Relaxed structures from a DFT study of one Ga atom on free-standing monolayer 1H-MoS2 with Re in place of one Mo

They can include metastable forms and reference structures, such as a clean host or a free molecule. Learned potentials proposed many of the starting structures, and made any amorphous part.

A slab (GaMo26ReS54), relaxed in r2SCAN+rVV10:
82
Lattice="14.2758 8.2421 0 -14.2758 8.2421 0 0 0 17" pbc="T T F"
S -3.189 1.841 5.97
S -0.002 1.825 6.011
S 3.186 1.84 5.971
S -7.936 4.582 5.973
S -4.764 4.586 5.972
S -1.593 4.58 5.973
S 1.591 4.578 5.974
S 4.762 4.585 5.972
S 7.934 4.582 5.973
S -12.694 7.328 6.009
S -9.515 7.332 5.974
S -6.346 7.328 5.968
S -3.175 7.327 5.968
S -0.001 7.321 5.973
S 3.172 7.325 5.968
S 6.343 7.327 5.968
S 9.513 7.331 5.973
S 12.696 7.332 6.012
S -7.925 10.075 5.973
S -4.759 10.074 5.968
S -1.59 10.067 5.972
S 1.588 10.067 5.972
S 4.757 10.073 5.968
S 7.922 10.075 5.972
S -3.17 12.817 5.973
S 0 12.804 5.97
S 3.169 12.816 5.973
Mo -4.773 2.755 7.529
Mo -1.63 2.763 7.532
Mo 1.626 2.76 7.532
Mo 4.769 2.755 7.529
Mo -9.522 5.497 7.527
Mo -6.349 5.5 7.524
Mo -3.174 5.502 7.526
Mo -0.002 5.49 7.528
Mo 3.173 5.501 7.526
Mo 6.346 5.499 7.524
Mo 9.52 5.498 7.528
Re -14.27 8.241 7.519
Mo -7.926 8.24 7.526
Mo -4.76 8.243 7.523
Mo -1.59 8.238 7.524
Mo 1.587 8.238 7.523
Mo 4.757 8.242 7.523
Mo 7.924 8.24 7.526
Mo -11.073 8.27 7.532
Mo 11.068 8.272 7.532
Mo -6.341 10.99 7.524
Mo -3.178 10.986 7.526
Mo -0.001 10.976 7.529
Mo 3.176 10.985 7.525
Mo 6.338 10.99 7.523
Mo -1.578 13.694 7.532
Mo 1.577 13.696 7.532
S -3.202 1.848 9.093
S -0.002 1.831 9.054
S 3.199 1.847 9.093
S -7.933 4.58 9.076
S -4.767 4.591 9.078
S -1.595 4.589 9.083
S 1.593 4.587 9.082
S 4.765 4.59 9.079
S 7.931 4.58 9.076
S -12.689 7.325 9.057
S -9.507 7.329 9.082
S -6.343 7.327 9.079
S -3.175 7.329 9.079
S -0.001 7.325 9.076
S 3.173 7.328 9.079
S 6.341 7.327 9.079
S 9.504 7.329 9.082
S 12.69 7.328 9.053
S -7.919 10.075 9.079
S -4.76 10.072 9.079
S -1.593 10.062 9.079
S 1.591 10.062 9.078
S 4.758 10.071 9.079
S 7.916 10.075 9.078
S -3.177 12.811 9.082
S 0 12.789 9.093
S 3.175 12.81 9.082
Ga 14.267 8.243 11.032

A slab (GaMo26ReS54), relaxed in r2SCAN+rVV10:
82
Lattice="14.2758 8.2421 0 -14.2758 8.2421 0 0 0 17" pbc="T T F"
S 1.563 4.537 6.039
S -7.922 4.573 6.038
S -4.764 4.598 6.04
S -1.6 4.585 6.025
S 4.744 4.565 6.04
S -12.605 7.281 5.985
S -9.49 7.319 6.045
S -6.331 7.338 6.038
S -3.17 7.341 6.038
S -0.01 7.317 6.044
S 3.15 7.306 6.038
S 6.321 7.315 6.038
S 9.483 7.326 6.027
S -11.108 10.053 6.044
S -7.925 10.078 6.041
S -4.744 10.096 6.049
S 1.573 10.072 6.047
S 4.744 10.06 6.04
S 7.903 10.064 6.043
S 11.053 10.098 6.038
S 3.192 12.809 6.045
S -0.051 1.736 6.114
S 7.931 4.589 6.05
S 12.72 7.409 6.136
S -1.583 10.088 6.053
S 0.007 12.844 6.075
S -3.151 12.858 6.071
Mo 1.574 2.712 7.598
Mo -1.683 2.788 7.602
Mo -9.495 5.485 7.599
Mo -6.343 5.506 7.594
Mo -3.167 5.513 7.595
Mo -0.015 5.474 7.595
Mo 3.151 5.471 7.593
Mo 6.326 5.49 7.598
Mo 9.508 5.523 7.611
Mo -11.084 8.208 7.606
Mo -7.914 8.246 7.597
Mo -1.589 8.244 7.602
Mo 1.576 8.231 7.597
Mo 4.736 8.225 7.595
Mo 7.902 8.224 7.602
Mo -4.749 8.256 7.598
Mo 10.977 8.3 7.607
Mo -9.522 10.976 7.597
Mo -6.342 10.999 7.601
Mo -3.158 11.001 7.613
Mo 0 10.989 7.612
Mo 3.17 10.978 7.6
Mo 6.329 10.982 7.595
Mo 9.482 11.007 7.597
Mo -1.577 13.768 7.629
Mo 1.643 13.76 7.61
Re 0.219 16.342 7.613
S -0.041 1.753 9.094
S 1.566 4.541 9.15
S -4.766 4.601 9.148
S 4.74 4.566 9.15
S 3.152 7.303 9.15
S 12.717 7.448 9.109
S -3.233 1.87 9.165
S -7.918 4.572 9.152
S -1.6 4.591 9.169
S 7.915 4.586 9.154
S -12.591 7.285 9.241
S -9.481 7.318 9.155
S -6.333 7.334 9.152
S -3.173 7.335 9.158
S -0.006 7.31 9.15
S 6.313 7.316 9.156
S 9.469 7.334 9.191
S -11.105 10.061 9.155
S -7.929 10.076 9.154
S -4.757 10.084 9.158
S -1.583 10.067 9.167
S 1.587 10.059 9.158
S 4.749 10.057 9.152
S 7.9 10.071 9.151
S -3.183 12.841 9.176
S 0.04 12.823 9.173
S 3.207 12.803 9.159
Ga -1.52 13.902 11.015

A slab (GaMo26ReS54), relaxed in r2SCAN+rVV10:
82
Lattice="14.2758 8.2421 0 -14.2758 8.2421 0 0 0 17" pbc="T T F"
S -0.003 2.174 6.805
S -7.826 4.561 6.932
S -4.72 4.606 6.939
S 4.714 4.606 6.939
S 7.82 4.561 6.932
S -1.604 4.717 6.929
S 1.598 4.717 6.929
S -9.462 7.307 6.936
S -6.337 7.324 6.934
S 6.33 7.324 6.934
S 9.456 7.308 6.936
S -3.176 7.393 6.936
S -0.003 7.411 6.939
S 3.169 7.393 6.936
S -4.83 10.046 6.935
S 4.824 10.046 6.935
S -7.968 10.068 6.944
S -1.592 10.13 6.945
S 1.586 10.13 6.945
S 7.962 10.068 6.943
S -3.419 12.705 6.859
S 3.412 12.704 6.859
S -3.168 1.864 6.955
S 3.162 1.863 6.955
S -0.003 12.961 7
S -1.751 15.445 6.957
S 1.745 15.445 6.957
Ga -0.004 0.797 8.5
Mo -4.739 2.772 8.5
Mo 4.733 2.772 8.5
Mo -1.641 2.928 8.5
Mo 1.635 2.928 8.5
Mo -9.393 5.446 8.5
Mo 9.386 5.446 8.5
Mo -6.293 5.502 8.5
Mo 6.286 5.502 8.5
Mo -3.169 5.583 8.5
Mo -0.003 5.598 8.5
Mo 3.162 5.583 8.5
Mo -7.914 8.229 8.5
Mo -4.782 8.248 8.5
Mo 4.776 8.247 8.5
Mo 7.907 8.229 8.5
Mo -11.005 8.266 8.5
Mo -1.594 8.311 8.5
Mo 1.588 8.311 8.5
Mo 10.999 8.266 8.5
Mo -6.406 10.981 8.5
Mo -3.261 10.955 8.5
Mo -0.003 11.038 8.5
Mo 3.255 10.955 8.5
Mo 6.399 10.981 8.5
Mo -2.012 13.548 8.5
Mo 2.006 13.547 8.5
Re -0.003 14.948 8.5
S -3.168 1.864 10.045
S 3.162 1.863 10.045
S -0.003 12.961 9.999
S -1.751 15.445 10.043
S 1.745 15.445 10.043
S -7.826 4.561 10.068
S -4.72 4.606 10.06
S 4.714 4.606 10.06
S 7.82 4.561 10.068
S -1.604 4.717 10.071
S 1.598 4.717 10.071
S -9.462 7.307 10.064
S -6.337 7.324 10.065
S 6.33 7.324 10.065
S 9.456 7.308 10.063
S -3.176 7.393 10.064
S -0.003 7.411 10.06
S 3.169 7.393 10.064
S -4.83 10.046 10.064
S 4.824 10.046 10.064
S -7.968 10.068 10.056
S -1.592 10.13 10.054
S 1.586 10.13 10.054
S 7.962 10.068 10.056
S -3.419 12.705 10.141
S 3.412 12.704 10.141
S -0.003 2.174 10.195

A slab (GaMo26ReS54), relaxed in r2SCAN+rVV10:
82
Lattice="14.2758 8.2421 0 -14.2758 8.2421 0 0 0 17" pbc="T T F"
Ga 0 16.336 5.935
S 0 1.927 7.794
S -3.169 1.83 7.878
S 3.167 1.83 7.878
S -4.77 4.572 7.889
S -1.598 4.598 7.89
S 1.596 4.598 7.889
S 4.768 4.572 7.889
S -9.549 7.316 7.889
S -6.368 7.311 7.893
S -3.193 7.317 7.892
S -0.001 7.322 7.891
S 3.191 7.317 7.892
S 6.366 7.311 7.893
S 9.546 7.316 7.889
S -1.606 10.036 7.892
S 1.604 10.035 7.892
S 4.777 10.05 7.889
S -7.942 10.06 7.892
S -4.778 10.05 7.889
S 7.94 10.06 7.892
S -0.001 12.727 7.87
S -6.337 12.808 7.896
S -3.185 12.781 7.869
S 3.183 12.78 7.869
S 6.335 12.808 7.896
S -1.503 15.547 7.952
S 1.503 15.545 7.951
Re 0.001 0.253 9.443
Mo -4.749 2.741 9.442
Mo 4.747 2.741 9.442
Mo -1.566 2.76 9.437
Mo 1.564 2.761 9.437
Mo -6.357 5.482 9.448
Mo -3.188 5.492 9.446
Mo -0.001 5.498 9.444
Mo 3.186 5.492 9.446
Mo 6.355 5.482 9.448
Mo -11.129 8.243 9.438
Mo -7.957 8.227 9.447
Mo -4.782 8.226 9.45
Mo -1.6 8.219 9.448
Mo 1.597 8.219 9.448
Mo 4.78 8.226 9.45
Mo 7.955 8.227 9.447
Mo 11.126 8.243 9.438
Mo -0.001 10.932 9.444
Mo -6.352 10.972 9.448
Mo -3.197 10.966 9.445
Mo 3.195 10.966 9.445
Mo 6.35 10.972 9.448
Mo -1.576 13.599 9.438
Mo 1.575 13.598 9.438
Mo -4.737 13.723 9.444
Mo 4.735 13.722 9.444
S -1.489 15.549 10.919
S 1.488 15.548 10.919
S -3.155 1.823 10.996
S 3.153 1.823 10.996
S -4.767 4.566 11.004
S -1.595 4.587 10.997
S 1.593 4.587 10.997
S 4.765 4.566 11.004
S -9.561 7.319 10.999
S -6.371 7.311 11.005
S -3.191 7.314 11.006
S -0.001 7.317 11.004
S 3.189 7.314 11.006
S 6.369 7.311 11.005
S 9.559 7.319 10.999
S -1.604 10.041 11.001
S 1.602 10.041 11.001
S -7.949 10.06 11
S -4.776 10.053 11.008
S 4.775 10.053 11.008
S 7.947 10.06 11
S -0.001 12.746 11.006
S -6.333 12.809 11
S -3.175 12.787 11.016
S 3.174 12.786 11.016
S 6.332 12.809 11
S 0 1.919 11.064

A slab (GaMo26ReS54), relaxed in r2SCAN+rVV10:
82
Lattice="14.2758 8.2421 0 -14.2758 8.2421 0 0 0 17" pbc="T T F"
S 12.476 7.209 6.549
S -4.771 4.583 6.748
S 7.88 4.555 6.743
S -3.183 7.329 6.744
S 6.308 7.307 6.744
S 9.437 7.313 6.687
S -4.799 10.06 6.744
S -1.594 10.071 6.736
S 1.579 10.069 6.748
S 4.75 10.071 6.744
S 7.92 10.077 6.736
S -3.229 12.766 6.687
S -3.154 1.883 6.751
S 0.028 1.945 6.802
S 4.724 4.54 6.807
S -7.947 4.589 6.763
S -1.582 4.568 6.799
S -12.583 7.303 6.802
S -6.372 7.328 6.768
S -0.005 7.316 6.763
S 3.155 7.31 6.768
S -7.987 10.071 6.807
S 0.049 12.82 6.751
S 3.16 12.838 6.8
S 1.582 4.54 6.854
S -9.558 7.35 6.854
S 3.118 1.806 6.951
Re 14.13 8.164 7.803
Mo 11.037 8.227 8.211
Mo -1.637 13.695 8.211
Mo -6.35 5.488 8.316
Mo -3.192 5.51 8.309
Mo 6.326 5.489 8.322
Mo 9.487 5.483 8.261
Mo -4.769 8.241 8.307
Mo -1.597 8.249 8.301
Mo 1.573 8.249 8.316
Mo 4.748 8.241 8.307
Mo 7.904 8.232 8.282
Mo -6.363 10.984 8.322
Mo -3.199 10.979 8.282
Mo -0.01 10.99 8.297
Mo 3.171 10.973 8.31
Mo 6.341 10.985 8.301
Mo 9.508 10.988 8.297
Mo 4.75 2.748 8.414
Mo -1.576 2.764 8.394
Mo -0.009 5.521 8.357
Mo 3.17 5.511 8.36
Mo -7.923 8.24 8.36
Mo 1.601 13.745 8.395
Mo 4.773 13.724 8.357
Mo 1.554 2.789 8.508
Mo -11.088 8.202 8.509
S 12.75 7.367 9.611
S 9.51 7.317 9.812
S 11.07 10.027 9.842
S -1.607 10.085 9.848
S 7.926 10.058 9.847
S -3.189 12.828 9.813
S -0.063 12.824 9.843
S -4.766 4.567 9.865
S -1.64 4.649 9.891
S 4.768 4.611 9.925
S 7.936 4.587 9.859
S -6.32 7.312 9.884
S -3.183 7.343 9.862
S 6.339 7.332 9.861
S -0.02 7.367 9.885
S 3.167 7.364 9.884
S -7.903 10.074 9.925
S -4.762 10.074 9.861
S 1.568 10.081 9.865
S 4.763 10.065 9.862
S 3.202 12.748 9.891
S 6.366 12.792 9.885
S 3.202 1.854 10.026
S 1.599 4.692 9.951
S -9.418 7.289 9.951
Ga 0.575 0.337 10.092
S -0.076 2.366 10.451
S 2.006 15.244 10.451

A slab (GaMo26ReS54), relaxed in r2SCAN+rVV10:
82
Lattice="14.2758 8.2421 0 -14.2758 8.2421 0 0 0 17" pbc="T T F"
S -0.001 1.932 5.936
S -3.155 1.838 6.004
S 3.154 1.838 6.003
S -4.767 4.58 5.996
S -1.595 4.601 6.003
S 1.593 4.602 6.003
S 4.765 4.581 5.996
S -9.56 7.333 6.001
S -6.371 7.326 5.995
S -3.191 7.329 5.994
S -0.001 7.332 5.996
S 3.189 7.329 5.994
S 6.369 7.326 5.995
S 9.558 7.333 6.001
S -7.948 10.075 5.999
S -4.776 10.067 5.993
S -1.604 10.055 5.999
S 1.602 10.055 5.999
S 4.774 10.067 5.992
S 7.946 10.074 5.999
S -6.333 12.823 6.001
S -3.176 12.801 5.984
S -0.001 12.76 5.995
S 3.173 12.801 5.984
S 6.331 12.823 6
S -1.491 15.562 6.081
S 1.488 15.562 6.081
Re -0.002 0.265 7.557
Mo -4.749 2.755 7.558
Mo -1.567 2.775 7.563
Mo 1.565 2.775 7.563
Mo 4.747 2.755 7.558
Mo -6.357 5.496 7.551
Mo -3.188 5.506 7.553
Mo -0.001 5.513 7.556
Mo 3.186 5.506 7.553
Mo 6.355 5.496 7.552
Mo -7.956 8.242 7.553
Mo -4.782 8.241 7.551
Mo -1.599 8.234 7.552
Mo 1.597 8.234 7.551
Mo 4.779 8.241 7.551
Mo 7.954 8.242 7.554
Mo -11.128 8.258 7.561
Mo 11.126 8.257 7.562
Mo -0.001 10.946 7.557
Mo -6.352 10.986 7.552
Mo -3.197 10.98 7.555
Mo 3.195 10.98 7.555
Mo 6.35 10.986 7.552
Mo -1.577 13.612 7.562
Mo 1.575 13.613 7.562
Mo -4.737 13.737 7.556
Mo 4.735 13.737 7.555
S -1.505 15.56 9.048
S 1.502 15.56 9.048
S -3.169 1.844 9.121
S 3.167 1.844 9.121
S -4.77 4.586 9.111
S -1.598 4.612 9.11
S 1.596 4.612 9.11
S 4.767 4.586 9.111
S -9.548 7.331 9.111
S -6.368 7.325 9.107
S -3.192 7.331 9.108
S -0.001 7.336 9.109
S 3.19 7.331 9.108
S 6.366 7.325 9.107
S 9.546 7.331 9.111
S -1.606 10.05 9.108
S 1.604 10.05 9.108
S -7.942 10.074 9.108
S -4.779 10.064 9.111
S 4.777 10.064 9.111
S 7.94 10.075 9.108
S -0.001 12.741 9.13
S -6.337 12.822 9.105
S -3.186 12.795 9.132
S 3.183 12.795 9.131
S 6.335 12.822 9.104
S -0.001 1.941 9.203
Ga -0.002 16.35 11.064
